r2SCAN run on Nd4O4Se3 (space group Amm2) finished: rms atomic displacement of neodymium per Cartesian direction at 0 K = 0.033 Å, rms atomic displacement of oxygen per Cartesian direction at 0 K = 0.055 Å, rms atomic displacement of selenium per Cartesian direction at 0 K = 0.045 Å
r2SCAN run on YCaS2 (space group No. 166) finished: electrical resistivity at 300 K = 22 uOhm cm
r2SCAN run on Mg4B6O12Se (space group No. 217) finished: α_e = 2.13, electron polaron binding energy = 174 meV, effective mass of the electron polaron = 0.72 m₀, hole–LO-phonon Fröhlich coupling α_h = 5.09, polaronic binding energy of a hole = 436 meV, polaron-renormalized hole effective mass = 14 m₀
r2SCAN+rVV10 and r2SCAN run on BiSbS3 (space group No. 62) finished: α_e = 1.17, electron polaron binding energy = 29 meV, effective mass of the electron polaron = 0.43 m₀, mean energy of the longitudinal polar phonons = 26 meV
r2SCAN+rVV10 and r2SCAN run on AlYSr2Te5 (space group No. 36) finished: mean energy of the longitudinal polar phonons = 18 meV
r2SCAN run on Pb(N3)Cl (space group P21/m) finished: √⟨u_a²⟩ of Cl at 298 K = 0.135 Å, rms vibrational amplitude of Cl in the b direction at 298 K = 0.127 Å, root-mean-square displacement of chlorine along the c axis at 298 K = 0.128 Å
r2SCAN run on alpha′-gallium sesquisulfide (space group No. 9) finished: thermal expansion contribution to the band gap temperature coefficient at 300 K = -0.05 meV/K, lattice expansion contribution to the zero-point renormalization of the band gap = -11 meV, ΔE_g(300 K) from thermal expansion (incl. zero-point) = -18 meV
r2SCAN+U+rVV10 run on Mo2O5 (space group Pmmn) finished: Mo–O nearest-neighbor distance = 1.70 Å
r2SCAN run on Ba2Zr3O8 (space group C2/m) finished: high-frequency dielectric constant = 3.74, ionic dielectric constant ε_ion = 13.7, optical refractive index = 1.93, linear birefringence = 0.146, sub-bandgap reflectance = 0.101, electronic polarizability α_e = 24.7 Å³ per formula unit
r2SCAN run on TlPO3 (thallium metaphosphate) (space group No. 14) finished: formation energy from the elements = -2.0 eV/atom
HSE06 + SOC run on Ca2BN2F (space group No. 62), free holes finished: maximum power factor divided by relaxation time at 300 K = 4.7 ×10¹⁰ W/(m K² s), maximum power factor divided by relaxation time at 600 K = 11 ×10¹⁰ W/(m K² s), maximum power factor divided by relaxation time at 900 K = 16 ×10¹⁰ W/(m K² s)
r2SCAN + SOC run on Ag2GeS3 (space group Cc) (remark: The undoped crystal's own electrons and holes change the coefficient by 10 μV/K or more up to 10¹⁹ per cm³ at 900 K, and the second set's often at heavier doping and lower temperature too. Those values, of which some even have their sign reversed, hang on the gap, and on giving electrons and holes the same relaxation time. r2SCAN usually makes a gap too narrow. HSE06 gives these bands a gap of 1.54 eV) finished: S_undoped(600 K) = -583 μV K⁻¹, S_undoped(900 K) = -397 μV K⁻¹